Computed values

Co3NiSiGe (space group Pmn21), neutral Si vacancy, 24-atom cell by r2SCAN → density of states N(E) averaged over approximately E$_{F}$ ± 0.4 eV 0.650 states/eV per atom, spin polarization near the Fermi level -41.97 %, net spin magnetisation per cell 15.61 μ_B, largest on-site spin moment 1.687 μ_B
SrAuSbSe$_{3}$ (space group P2$_{1}$/m, no. 11) by HSE06 → density of states N(E) averaged over approximately E$_{F}$ ± 0.4 eV 0.066 states/eV per atom
La$_{2}$Au$_{4}$GaSi$_{3}$ (space group P-4m2, no. 115), neutral lanthanum-on-gold antisite defect (La$_{\mathrm{Au}}$) (site 1 of 3), 30-atom cell by TM → density of states N(E) averaged over approximately E$_{F}$ ± 0.4 eV 0.379 states/eV per atom
HgGeSb$_{2}$ (space group I-42d, no. 122) by PBEsol → density of states N(E) averaged over approximately E$_{F}$ ± 0.4 eV 0.128 states/eV per atom, VRH shear modulus G 20.49 GPa, Young's modulus E in the Hill approximation 53.84 GPa, stiffness matrix element C11 66.99 GPa, stiffness matrix element C12 39.23 GPa, stiffness matrix element C13 39.24 GPa
InGa3N2Sb2 (space group C2), Sn substituting for Sb, 12.5% Sn by r2SCAN → density of states N(E) averaged over approximately E$_{F}$ ± 0.4 eV 0.164 states/eV per atom
FePd7 (space group Fm-3m), neutral N interstitial, 32-atom cell by vdW-DF-C09 → density of states N(E) averaged over approximately E$_{F}$ ± 0.4 eV 1.226 states/eV per atom, spin polarization near the Fermi level -26.52 %, net spin magnetisation per cell 19.15 μ_B, largest on-site spin moment 3.409 μ_B
Ta$_{4}$Cr$_{3}$ (space group Cmmm, no. 65), vanadium substituting for tantalum (15-fold site), 1 in 16 by PBEsol → density of states N(E) averaged over approximately E$_{F}$ ± 0.4 eV 0.880 states/eV per atom
HfTiInN (space group P-3m1, no. 164), zirconium substituting for titanium (Zr$_{\mathrm{Ti}}$), 1 in 8 by r2SCAN → density of states N(E) averaged over approximately E$_{F}$ ± 0.4 eV 0.426 states/eV per atom
NbSi$_{7}$C$_{8}$ (space group P-4m2, no. 115), neutral niobium-site vacancy (V$_{\mathrm{Nb}}$), 64-atom cell by r2SCAN-L → density of states N(E) averaged over approximately E$_{F}$ ± 0.4 eV 0.132 states/eV per atom
Hf$_{2}$Ta$_{5}$MoC$_{6}$ (space group P1, no. 1) by AM05 → density of states N(E) averaged over approximately E$_{F}$ ± 0.4 eV 0.293 states/eV per atom
TaSnS3Se (space group P3m1), N substituting for S (site 2 of 3), 1 in 12 by rev-vdW-DF2 → density of states N(E) averaged over approximately E$_{F}$ ± 0.4 eV 0.404 states/eV per atom
TiNb2Pt (space group P42/mmc), neutral Nb-on-Ti antisite, 32-atom cell by r2SCAN (remark: doubtful: the k-mesh, or the interpolation on it, may be too coarse) → density of states N(E) averaged over approximately E$_{F}$ ± 0.4 eV 0.838 states/eV per atom
MoPt$_{3}$ (space group P4/mmm, no. 123) by PBEsol → density of states N(E) averaged over approximately E$_{F}$ ± 0.4 eV 0.812 states/eV per atom
La$_{2}$IrAgZn (space group P-1, no. 2) by r2SCAN → density of states N(E) averaged over approximately E$_{F}$ ± 0.4 eV 0.653 states/eV per atom
FeCd$_{6}$ (space group Cmcm, no. 63) by WC → density of states N(E) averaged over approximately E$_{F}$ ± 0.4 eV 0.615 states/eV per atom, spin polarization near the Fermi level -50.29 %, largest on-site spin moment 2.292 μ_B
B11 TiAg, nickel substituting for silver (Ni$_{\mathrm{Ag}}$), 6.25% Ni by HSEsol → density of states N(E) averaged over approximately E$_{F}$ ± 0.4 eV 0.300 states/eV per atom
Zr$_{3}$Co$_{2}$Ga$_{4}$ (space group P-6, no. 174), manganese substituting for cobalt (Mn$_{\mathrm{Co}}$) (next to 3 Ga and 6 Zr), 1 in 6 by r2SCAN → density of states N(E) averaged over approximately E$_{F}$ ± 0.4 eV 0.426 states/eV per atom
Ir$_{6}$Zn$_{5}$Ge (space group Cmmm, no. 65) by r2SCAN+SOC → density of states N(E) averaged over approximately E$_{F}$ ± 0.4 eV 0.452 states/eV per atom
Ca$_{2}$MgZn$_{3}$ (space group R-3m, no. 166), neutral calcium self-interstitial (Ca$_{\mathrm{i}}$), 24-atom cell by HSEsol → density of states N(E) averaged over approximately E$_{F}$ ± 0.4 eV 0.418 states/eV per atom
La$_{4}$BiP$_{2}$Te (space group P2/m, no. 10) by HSE06 → density of states N(E) averaged over approximately E$_{F}$ ± 0.4 eV 0.281 states/eV per atom
HfVCo$_{4}$ (space group F-43m, no. 216), neutral hafnium-site vacancy (v$_{\mathrm{Hf}}$), 24-atom cell by r2SCAN → density of states N(E) averaged over approximately E$_{F}$ ± 0.4 eV 0.989 states/eV per atom, spin polarization near the Fermi level -23.17 %, largest on-site spin moment 1.870 μ_B
FrCrN$_{2}$ (space group Fd-3m, no. 227), tantalum substituting for chromium (Ta$_{\mathrm{Cr}}$), 1 in 8 by PBEsol → density of states N(E) averaged over approximately E$_{F}$ ± 0.4 eV 0.417 states/eV per atom
ZrS (space group P4/nmm, no. 129), chromium substituting for zirconium (Cr$_{\mathrm{Zr}}$), 1 in 16 by r2SCAN → density of states N(E) averaged over approximately E$_{F}$ ± 0.4 eV 0.545 states/eV per atom, spin polarization near the Fermi level -0.60 %, net spin magnetisation per cell 4.072 μ_B, largest on-site spin moment 3.752 μ_B
B20 PtAl, zinc substituting for platinum (Zn$_{\mathrm{Pt}}$), 1 in 16 by HSEsol → density of states N(E) averaged over approximately E$_{F}$ ± 0.4 eV 0.101 states/eV per atom
Rh2CuGe (space group Fm-3m), Ir substituting for Rh, 1 in 16 by vdW-DF3-opt2 → density of states N(E) averaged over approximately E$_{F}$ ± 0.4 eV 0.448 states/eV per atom
CuAl2-type Ta2Ni (space group I4/mcm), Fe substituting for Ni, 1 in 8 by r2SCAN → density of states N(E) averaged over approximately E$_{F}$ ± 0.4 eV 0.862 states/eV per atom
CoNi4Cu3 (space group P2/m), neutral Cu-on-Co antisite, 32-atom cell by EV93 → density of states N(E) averaged over approximately E$_{F}$ ± 0.4 eV 1.154 states/eV per atom, spin polarization near the Fermi level -48.91 %, net spin magnetisation per cell 11.09 μ_B, largest on-site spin moment 1.787 μ_B
In5AlAs2Sb4 (space group Pmm2) by OFR2 → density of states N(E) averaged over approximately E$_{F}$ ± 0.4 eV 0.424 states/eV per atom
Ti$_{2}$Sn$_{3}$Se$_{10}$ (space group P-1, no. 2), tellurium substituting for selenium (Te$_{\mathrm{Se}}$) (site 2 of 5), 1 in 20 by r2SCAN+D3(BJ) → density of states N(E) averaged over approximately E$_{F}$ ± 0.4 eV 0.226 states/eV per atom
HfTi$_{5}$N$_{6}$ (space group P4/mmm, no. 123), carbon substituting for nitrogen (C$_{\mathrm{N}}$) (site 3 of 4), 1 in 24 by HSE03 → density of states N(E) averaged over approximately E$_{F}$ ± 0.4 eV 0.331 states/eV per atom
TaRh$_{7}$ (space group Fm-3m, no. 225), ruthenium substituting for rhodium (Ru$_{\mathrm{Rh}}$) (next to 12 Rh), 1 in 28 by PBEsol → density of states N(E) averaged over approximately E$_{F}$ ± 0.4 eV 0.978 states/eV per atom
ScZn$_{2}$Ge (space group P4/mmm, no. 123), neutral hydrogen interstitial defect (H$_{\mathrm{i}}$), 32-atom cell by r2SCAN+rVV10 → density of states N(E) averaged over approximately E$_{F}$ ± 0.4 eV 0.273 states/eV per atom